DFT results

According to SevenNet-0+D3(BJ) (machine-learned potential), the indium gallium oxide InGaO3 (#160) has a ΔHf of -1.83 eV per atom.
At the rev-vdW-DF2 level, Sn2Ge2Se3Te (Pm) shows a ΔHf of -0.28 eV per atom.
At the PET-OMAD-S (machine-learned potential) level, PbSiGe2 (#156) shows a ΔHf of 0.23 eV per atom.
According to GGA-PBE, Sr3PBi (P-6m2) has a ΔHf of -0.77 eV per atom.
According to rSCAN, the hafnium tungsten molybdenum nitride HfW2MoN2 (#99) (remark: doubtful: it includes the strain energy of another functional's geometry) has a ΔHf of -0.72 eV per atom.
According to GGA-PBE, TaSnS3Se (#156) (remark: doubtful: it includes the strain energy of another functional's geometry) has a ΔHf of -0.58 eV per atom.
According to DFT-LDA, MgInB2C2 (#25) has a ΔHf of 0.34 eV per atom.
According to PET-OMat-S (machine-learned potential), intermetallic Co3NiHf4 (#229) has a ΔHf of -0.40 eV per atom.
According to PBE+U, the rubidium cobalt niobium oxide Rb2Co2Nb4O13 (#12) has a ΔHf of -2.63 eV per atom.
At the rev-vdW-DF2 level, Ge2NbSbTe5 (P3m1) shows a ΔHf of -0.09 eV per atom.
According to GGA-PBEsol, 2H-Si0.5Ge0.5 has a ΔHf of 0.03 eV per atom.
According to GGA-PBEsol, PdNi3 (Fm-3m) has a ΔHf of 0.14 eV per atom.
According to r2SCAN+SOC, Au4PbSiP4 (Amm2) (remark: doubtful: it includes the strain energy of another functional's geometry) has a ΔHf of -0.03 eV per atom.
According to r²SCAN, ScCdInO4 (R3m) (remark: doubtful: it includes the strain energy of another functional's geometry) has a ΔHf of -2.32 eV per atom.
According to r²SCAN, pyrochlore Cd2Ru2O7 (remark: doubtful: it includes the strain energy of another functional's geometry) has a ΔHf of -1.18 eV per atom.
At the GGA-PBEsol level, the silver sulfide Ag8S (#71) shows a ΔHf of 0.19 eV per atom.
At the GGA-PBE level, OsTeSe (Pmn21) shows a ΔHf of 0.01 eV per atom.
At the DFT-LDA level, InTaS2Se2 (#6) (remark: doubtful: it includes the strain energy of another functional's geometry) shows a ΔHf of -0.67 eV per atom.
At the GGA-PBEsol level, the titanium tungsten nitride TiW5N6 (#12) shows a ΔHf of -0.39 eV per atom.
According to GGA-PBEsol, CsCl-type MgPd (Pm-3m) has a ΔHf of -0.70 eV per atom.
According to optB86b-vdW, ordered PdTe0.5Se1.5 (#7) (remark: doubtful: it includes the strain energy of another functional's geometry) has a ΔHf of -0.26 eV per atom.
At the SevenNet-0 (machine-learned potential) level, strontium dihydride (SrH2) (#225) shows a ΔHf of -0.61 eV per atom. When SrH2 (α, PbCl2 type, Pnma) is measured, the formation enthalpy is -177 kJ/mol, or -0.611 eV/atom (298 K).
At the SevenNet-0 (machine-learned potential) level, rhombohedral trinickel carbide shows a ΔHf of 0.03 eV per atom. Measurements on Ni3C (hexagonal, R-3c) find a formation enthalpy of 36 kJ/mol, or 0.0933 eV/atom (298 K).
At the r2SCAN+D3(BJ) level, the lutetium cadmium sulfide Lu2CdS4 (#227) (remark: doubtful: it includes the strain energy of another functional's geometry) shows a ΔHf of -2.00 eV per atom.
At the r²SCAN level, the copper cadmium tin oxide Cu2CdSnO4 (#12) shows a ΔHf of -1.20 eV per atom.
At the PBE+U level, CsMnOF3 (Pbam) shows a ΔHf of -2.46 eV per atom.
At the r²SCAN level, ordered CdS0.6Se0.2Te0.2 (#44) shows a ΔHf of -0.72 eV per atom.
According to GGA-PBE, SnZn2O3 (Imm2) has a ΔHf of -1.22 eV per atom.
At the DFT-LDA level, WNbCSi (#160) (remark: doubtful: it includes the strain energy of another functional's geometry) shows a ΔHf of -0.22 eV per atom.
According to PBE+D3(BJ), Al3B5As8 (#6) has a ΔHf of 0.19 eV per atom.
According to GGA-PBE, fluorite-type PtGa2 (#225) has a ΔHf of -0.57 eV per atom.
At the PW91 level, a sheet of ReMoS4 (remark: doubtful: it includes the strain energy of another functional's geometry) shows a ΔHf of -0.60 eV per atom.